We ran LC-ωPBE-D3(BJ)/SMD//B3LYP-D4 on the aqueous cleavage of the Al-Sb bond of AlCl2(H2O)-SbH2 (a cluster model of AlSb) by HCl (3 further explicit waters, etchant at 1 mol/L, its parts already together, direct path with no adduct) (remark: this method missed its lab check; includes the metal's uptake of water; the metal may hold too few waters) and found that its G(reactant complex) − G(separated reactants) at 25 °C is 4.2 kJ mol⁻¹, its G(TS1) − G(separated reactants) for H transfer at 25 °C is 29.8 kJ mol⁻¹, its G(intermediate) − G(separated reactants) at 25 °C (bond intact, no new metal-bound group other than water) is -69.5 kJ mol⁻¹, its relative free energy of the second TS (reference: separated reactants), Al–Cl bond forming as the Al–Sb bond breaks, 25 °C is -12.8 kJ mol⁻¹ and its product-complex free energy at 25 °C, referenced to the free reactants is -89.3 kJ mol⁻¹.

We ran RPBE on rescaled r²SCAN geometries on decohesion at a (100) layer of interstitial boron atoms in TiN (titanium nitride) (Fm3̄m, #225) (2.79 B/nm² (1 per 4 in-plane primitive cells), charge-neutral cell, cleaved between planes 2.12 Å apart, Ti and N in the outermost layer of both faces) (remark: not checked against measurements; may be of another magnetic state) and found that its W_sep(with B) − W_sep(pure) per B atom for rigid cleavage is -1.54 eV, its critical stress σ_c for rigid cleavage, estimated at the r²SCAN peak-stress opening is 24.2 GPa and its relative change in peak traction compared with the pure crystal, estimated at the r2SCAN peak opening is -10.3 %.

We ran r²SCAN+rVV10 on O₃ on fluorinated anatase TiO₂(001) (4.7 terminal F/nm²) (molecularly adsorbed at 0.78 per nm²) (remark: the real surface's reconstruction is left out) and found that its slab deformation energy is 0.14 eV, its energy cost of distorting the adsorbate from its free geometry to its adsorbed geometry is 0.02 eV, its interaction energy (E_int) of the distorted fragments, adsorbate and surface is -0.64 eV, its E_ads,nl (nonlocal dispersion part of the adsorption energy) is -0.18 eV, its ΔZPVE upon adsorption is 0.05 eV and its maximum adsorbate vibrational wavenumber (harmonic approximation) is 1215 cm⁻¹.

We ran HISS on C_i near the a-Al₂O₃/a-InGaZn₄O₇ interface (3.5 Å into the amorphous InGaZn4O7 from interface 2, bonded to 3 O at charge +4, bonded to 1 In + 2 O at charge +2) (remark: one site in one model; shallow levels aren't counted; includes a wider rearrangement of the stack) and found that its preferred charge state for a Fermi level at the valence band top of amorphous InGaZn₄O₇ is 4 e and its stable charge state at the CBM of amorphous InGaZn₄O₇ is 2 e.